DFT results

Formula	Space group	System	Method	Result
tetragonal Al₇As₅P₂	I4̄m2	Pᵢ[0] defect, 70-atom supercell	HSE06	calculated widest gap near the Fermi level 1.137 eV; calculated gap between filled and empty levels 1.137 eV; net spin moment of the cell 1 μB; largest spin moment on one atom 0.284 μB
tetragonal CuNiSn₄	P4/mmm	-	r2SCAN+SOC	density of states within about 0.4 eV of the Fermi level 0.380 states/eV per atom
rhombohedral PSb	R3m	free-standing 2D crystal, 1-layer slab	HISS	calculated smallest direct gap 2.997 eV
hexagonal Pd₂RhSn₃Y₃	P6̄2m	(101̄0) facet, film thickness 13.0 Å	mBEEF	density of states within about 0.2 eV of the Fermi level 0.503 states/eV per atom
D022 VPt3	I4/mmm	(100) surface, 3.8 Å film	MEAM (force field)	surface energy 2.54 J/m2
rhombohedral CuIn₄Pt₂	R3̄m	-	PET-OMAD-S (machine-learned potential)	volume 20.5 Å³/atom
Ni3Sb2As2	P21/c	(010) surface, 9.5 Å film	HSE06	work function 4.81 eV
monoclinic AsGa₅InN₅	Cm	Sn_Ga defect (site 2 of 5), 1 of 15 replaced	PBEsol	substitution energy 1.68 eV